Calculated properties

When selenium atom replacing platinum in a free-standing 1T-PtSe2 monolayer is calculated with r2SCAN+rVV10 (remark: such values missed their lab check), the transition level above valence band (+1/0) is 0.05 eV, the transition level below conduction band (+1/0) is 1.53 eV and the transition level relative to the vacuum level (+1/0) is -5.90 eV.

We ran HISS on a vacant Zn site in InGaZnO4 [P2/m, monoclinic] (with its cations ordered, net spin 1 μB at charge -1 and 0 μB at charge -2) (remark: one charge is never the lowest (negative U); this method missed its lab check) and found that its transition level above valence band (-1/-2) is 1.67 eV and its transition level below conduction band (-1/-2) is 2.38 eV.

When an Er-on-Al substitution in InAl7N8 [Cm, monoclinic] (an ordered alloy, on the 2a site with 4 N neighbours at a mean 1.91 Å) is calculated with DD-RSH-CAM (remark: 4f levels left out), the transition level above valence band (+1/0) is 0.49 eV and the transition level below conduction band (+1/0) is 4.73 eV.

When an Mg atom inserted into amorphous Al2SiO5 (mean over cells' lowest sites) is calculated with r²SCAN (remark: not checked against measurements; a learned potential made the glass; a charge between them is left out, as it didn't stay on the guest), the transition level above valence band (+2/0) is 3.31 eV.

When C on Se's site in free-standing monolayer SnSe (puckered) is calculated with rev-vdW-DF2 (remark: one charge is never the lowest in HSE06 (negative U); its spin or shape changed in this method; such values missed their lab check), the transition level above valence band (0/-1) is 0.46 eV, the transition level below conduction band (0/-1) is 0.55 eV and the transition level relative to the vacuum level (0/-1) is -4.07 eV.

When Co on Si's site in zinc-blende SiGe [F-43m] (an ordered alloy, net spin 2 μB at charge -1 and 3 μB at charge -2) is calculated with HSE06, the transition level above valence band (-1/-2) is 0.59 eV and the transition level below conduction band (-1/-2) is 0.50 eV.

We ran G0W0 from r2SCAN + r2SCAN relaxation energies on the Mo interstitial in hafnon (HfSiO4) (remark: a lower state may be missing; less sure for a partly filled d or f shell; an unsure finite-size correction; the host's gap may be too narrow; not converged with the cell's size; not checked against measurements) and found that its transition level above valence band (+6/+5) is 0.97 eV.

When the N_O defect in a-In-Ga-Zn-O with a cation ratio of In:Ga:Zn = 2:1:1 (at an O site originally bonded to Ga at 1.83 Å, Ga at 1.88 Å, In at 2.12 Å) is calculated with HSE06 (remark: a learned potential made the glass; not checked against measurements, and a related check on crystals missed; one site in one model), the transition level above valence band (+1/-1) is 1.65 eV.

When Ba on Si's site in diamond cubic Si [Fd-3m] is calculated with DD-RSH-CAM (remark: not converged with the cell's size), the transition level above valence band (+1/0) is 0.43 eV, the transition level below conduction band (+1/0) is 0.66 eV, the transition level above valence band (0/-1) is 0.75 eV and the transition level below conduction band (0/-1) is 0.34 eV. Measurements on Si (Fd-3m) find a defect level below the conduction band of 0.32 eV (for Ba, donor) and a defect level above the valence band of 0.5 eV (for Ba, acceptor).

We ran HSE06 on ruthenium atom replacing hafnium in a free-standing 1T-HfS2 monolayer (remark: such values missed their lab check) and found that its transition level above valence band (0/-1) is 0.92 eV, its transition level below conduction band (0/-1) is 1.26 eV, its transition level relative to the vacuum level (0/-1) is -6.14 eV, its transition level above valence band (-1/-2) is 1.90 eV, its transition level below conduction band (-1/-2) is 0.28 eV and its transition level relative to the vacuum level (-1/-2) is -5.16 eV.

When an In-on-Si substitution in alpha-Si3N4 [P31c, trigonal] (on the 6c site with 4 N neighbours at a mean 1.74 Å) is calculated with DD-RSH-CAM (remark: a charge may not be stable; the carriers may be the host's own; this method missed its lab check), the transition level above valence band (+1/0) is 1.30 eV and the transition level below conduction band (+1/0) is 5.95 eV.

We ran r²SCAN on oxygen interstitial (O_i) in amorphous In-Zn oxide with In:Zn = 1:2 (at a site where it rests at charge 0 as a peroxide ion, with O bonded to Zn at 2.05 Å, Zn at 2.05 Å, Zn at 2.09 Å, and O bonded to Zn at 2.04 Å, In at 2.19 Å) (remark: a learned potential made the glass; not checked against measurements, and a related check on crystals missed; one site in one model) and found that its transition level above valence band (0/-2) is 0.38 eV.